First-principles data

a 4-layer stack of H-MoTe2 in AbA BaB AbA BaB stacking, sites lettered from the bottom, anions in capitals; r2SCAN+rVV10; vertical distance between the adjacent surface atomic planes of layers 1 and 2, counted from the bottom 3.529 Å; vertical distance between the adjacent surface atomic planes of layers 2 and 3, counted from the bottom 3.526 Å; vertical distance between the adjacent surface atomic planes of layers 3 and 4, counted from the bottom 3.529 Å
4-layer stack of BN in Ab Ca Bc Cb stacking, atomic planes listed from the bottom, A/B/C for anions and a/b/c for cations; r2SCAN+rVV10; vertical distance between the adjacent surface atomic planes of layers 1 and 2, counted from the bottom 3.278 Å; vertical distance between the adjacent surface atomic planes of layers 2 and 3, counted from the bottom 3.264 Å; vertical distance between the adjacent surface atomic planes of layers 3 and 4, counted from the bottom 3.286 Å
monolayer MoSe2 capped with two WSe2 layers in an overall AbA CaC AbA registry, stacking listed bottom to top, anions in uppercase, layers strained to a common in-plane lattice constant; r2SCAN+rVV10 (remark: not checked against measurements); vertical distance between the adjacent surface atomic planes of layers 1 and 2, counted from the bottom 3.263 Å; vertical distance between the adjacent surface atomic planes of layers 2 and 3, counted from the bottom 3.280 Å
5-layer stack of MoS2 in AbA BaB CbC BcB CbC stacking, atomic planes listed from the bottom, A/B/C for anions and a/b/c for cations; r2SCAN+rVV10; vertical distance between the adjacent surface atomic planes of layers 1 and 2, counted from the bottom 3.115 Å; vertical distance between the adjacent surface atomic planes of layers 2 and 3, counted from the bottom 3.088 Å; vertical distance between the adjacent surface atomic planes of layers 3 and 4, counted from the bottom 3.108 Å; vertical distance between the adjacent surface atomic planes of layers 4 and 5, counted from the bottom 3.116 Å
a 3-layer stack of WS2 in AbA CaC AbA stacking, sites lettered from the bottom, anions in capitals; rev-vdW-DF2 (remark: not checked against measurements); vertical distance between the adjacent surface atomic planes of layers 1 and 2, counted from the bottom 3.051 Å; vertical distance between the adjacent surface atomic planes of layers 2 and 3, counted from the bottom 3.051 Å
a 4-layer stack of WSe2 in AbA BcB CaC AcA stacking, sites lettered from the bottom, anions in capitals; rev-vdW-DF2 (remark: not checked against measurements); vertical distance between the adjacent surface atomic planes of layers 1 and 2, counted from the bottom 3.183 Å; vertical distance between the adjacent surface atomic planes of layers 2 and 3, counted from the bottom 3.183 Å; vertical distance between the adjacent surface atomic planes of layers 3 and 4, counted from the bottom 3.175 Å
3-layer stack of α-In2Se3 (fourfold side down) in AbBcA BaAcB AbBcA stacking, atomic planes listed from the bottom, A/B/C for anions and a/b/c for cations; rev-vdW-DF2 (remark: not checked against measurements; rough, as the gap is nearly or fully closed); vertical distance between the adjacent surface atomic planes of layers 1 and 2, counted from the bottom 2.983 Å; vertical distance between the adjacent surface atomic planes of layers 2 and 3, counted from the bottom 2.983 Å
4 ML MoSe2 film with an AbA-CaC-AbA-BcB stacking pattern, atomic planes listed from the bottom, A/B/C for anions and a/b/c for cations; rev-vdW-DF2 (remark: not checked against measurements); vertical distance between the adjacent surface atomic planes of layers 1 and 2, counted from the bottom 3.156 Å; vertical distance between the adjacent surface atomic planes of layers 2 and 3, counted from the bottom 3.156 Å; vertical distance between the adjacent surface atomic planes of layers 3 and 4, counted from the bottom 3.154 Å
stack of α-In2Se3-type In2S3 (fourfold side up), α-In2Se3-type In2S3 (fourfold side down) and α-In2Se3-type In2S3 (fourfold side down) (bottom to top) in AcBbA BaAcB AbBcA stacking, atomic planes listed from the bottom, A/B/C for anions and a/b/c for cations; DFT (LDA) (remark: not checked against measurements; rough, as the gap is nearly or fully closed); vertical distance between the adjacent surface atomic planes of layers 1 and 2, counted from the bottom 2.877 Å; vertical distance between the adjacent surface atomic planes of layers 2 and 3, counted from the bottom 2.801 Å
4-layer stack of InSe in AbbA BccB CbbC BaaB stacking, atomic planes listed from the bottom, A/B/C for anions and a/b/c for cations; rev-vdW-DF2 (remark: not checked against measurements); vertical distance between the adjacent surface atomic planes of layers 1 and 2, counted from the bottom 3.003 Å; vertical distance between the adjacent surface atomic planes of layers 2 and 3, counted from the bottom 3.073 Å; vertical distance between the adjacent surface atomic planes of layers 3 and 4, counted from the bottom 3.005 Å
a stack of MoS2, WS2 and MoS2 (bottom to top) in AbA CaC AcA stacking, sites lettered from the bottom, anions in capitals, strained to a common lattice; rev-vdW-DF2 (remark: not checked against measurements); vertical distance between the adjacent surface atomic planes of layers 1 and 2, counted from the bottom 3.034 Å; vertical distance between the adjacent surface atomic planes of layers 2 and 3, counted from the bottom 3.051 Å